RbKAgSb (P2₁/m) was studied in r²SCAN+rVV10, where its E_form equals -0.5 eV per atom.

Within r²SCAN+U, Ac2NpO5 (C2/c) is found to have an E_form of -3.7 eV per atom.

Hf₃Mo (Immm) was studied in r²SCAN, where its E_form equals 0.0 eV per atom.

Cs2NpW3O12 (R-3m) was studied in r²SCAN, where its E_form equals -2.6 eV per atom.

Within r²SCAN, Y₂Pd₄ZnAl₃ (P4̄m2) is found to have an E_form of -0.8 eV per atom.

Within r²SCAN+rVV10, KGaSe₂ (C2/c) is found to have an E_form of -1.1 eV per atom.

Within r²SCAN, Mo₃Fe (Cmmm) is found to have an E_form of 0.1 eV per atom.

SrCaPd₁₀ (Pmmm) was studied in r²SCAN, where its E_form equals -0.4 eV per atom.

NH₄VO(PO₄)·H₂O (P2₁) was studied in r²SCAN+U+rVV10, where its E_form equals -1.5 eV per atom.

HoCo₆Ge₆ (P6/mmm) was studied in r²SCAN, where its E_form equals -0.2 eV per atom.

Sn2AsSe (I41/amd) was studied in r²SCAN+rVV10, where its E_form equals -0.2 eV per atom.

YbC₆ (P6₃/mmc) was studied in r²SCAN, where its E_form equals -0.1 eV per atom.